{"formula": "bare C54-TiSi2(001)", "case": "reaction HfCl4 → HfCl3* + Cl* at a full inhibitor layer of acetylacetone (enol) (bound by Hacac → C5H7O2* + H*; 2.6 per nm²), less one molecule per cell,, 1.57 nm² cell", "xc": "optB88-vdW//r²SCAN+rVV10", "remark": "not checked against measurements; from a constrained structure, not a true saddle; the slab has a lower form", "ΔE_TS (vs. separated reactants) [eV]": -2.61, "surface reaction barrier starting from the adsorbed state [eV]": 0.32, "shift of the transition-state energy by the inhibitor, inhibited less uninhibited surface, each at its best site [eV]": 0.61}
{"formula": "hydrogenated amorphous silicon, with 10% H (modelled as H12Si108)", "case": "reaction Si-Si + NH3 → Si-NH2 + H-Si of one molecule with one Si-Si bond, at one 2.45 Å bond picked for a low product, with the attacked Si bonded to 1 H and 3 Si, and the leaving Si to 4 Si at angles of 109°, 119° and 122° to the bond", "xc": "PBE0-D3(BJ) on r²SCAN+rVV10 geometries", "remark": "barely checked against measurements; a learned potential made the glass; some cells of the glass have a lower form; probably about 0.2 eV too low, to judge by coupled cluster on molecules; the highest of 2 saddles; the energy may include a settling of the glass", "saddle-point energy (isolated molecule + pristine glass taken as zero) [eV]": 0.13}
{"formula": "amorphous Al2O3 with 7.2 OH per nm²", "case": "reaction O-[C3H9Si]* + HfCl4 → O-HfCl3* + [C3H9Si]Cl at a full inhibitor layer of (dimethylamino)trimethylsilane (bound by SiMe3(NMe2) + H* → SiC3H9* + C2H7N; 2.7 per nm²), 1.11 nm² cell", "xc": "ωB97M-V//r²SCAN+rVV10", "remark": "not checked against measurements; one patch of a glass that a learned potential made; the slab has a lower form", "ΔE_TS (vs. separated reactants) [eV]": 0.23, "surface reaction barrier starting from the adsorbed state [eV]": 1.31, "ΔE, separated reactants → adsorbed products [eV]": -0.55, "E(separated products) − E(separated reactants) [eV]": -0.96}
{"formula": "non-crystalline Si3N4 with 4.3 surface NH2 and 4.3 surface NH per square nanometer", "case": "reaction [C2H3O2]* + RuCp2 → C5H5* + [C2H3O2]Ru(C5H5) (RuCp2 = bis(cyclopentadienyl)ruthenium) at a full inhibitor layer of acetic acid (bound by AcOH + NH2* → C2H3O2* + NH3; 4.3 per nm²), 1.16 nm² supercell", "xc": "ωB97M-V//r²SCAN+rVV10", "remark": "not checked against measurements; from a constrained structure, not a true saddle; its edge-sharing tetrahedra may be unusually reactive; one patch of a glass that a learned potential made; the slab has a lower form", "ΔE_TS (vs. separated reactants) [eV]": 4.05, "surface reaction barrier starting from the adsorbed state [eV]": 4.91}